Calculated properties

hexagonal GaN, complex of gallium-site manganese and hydrogen at an interstitial site (Mn_Ga–H_i), charge 0, spin 5/2, about C3v symmetry, nucleus: H with 1 N at 1.01 Å and 1 Mn at 1.90 Å, part of the defect, 1.9 Å from the atom with the most spin; HSE06; principal ¹H hyperfine value (smallest in size): -18.3 MHz; principal ¹H hyperfine value (middle in size): -18.3 MHz; principal ¹H hyperfine value (largest in size): 19.9 MHz
zinc-blende SiGe [F-43m], Ga on Si's site next to interstitial H, an ordered alloy, charge -1, spin 1/2, about Cs symmetry, nucleus: H with 1 Si at 1.58 Å and 1 Ge at 1.72 Å, part of the defect, 1.58 Å from the atom with the most spin; HSE06 (remark: this charge is never the stable one; probably depends on the cell's size); principal ¹H hyperfine value (smallest in size): -18.3 MHz; principal ¹H hyperfine value (middle in size): -43.5 MHz; principal ¹H hyperfine value (largest in size): -43.6 MHz
wurtzite AlN, complex of aluminum-site yttrium and hydrogen at an interstitial site (Y_Al–H_i), charge 0, spin 1/2, about Cs symmetry, nucleus: H with 2 Al at 2.00 Å, 4 N at 2.04 to 2.28 Å and 1 Y at 2.15 Å, part of the defect and with the most spin; HSE06 (remark: this charge is never the stable one); principal ¹H hyperfine value (smallest in size): 1081 MHz; principal ¹H hyperfine value (middle in size): 1081 MHz; principal ¹H hyperfine value (largest in size): 1088 MHz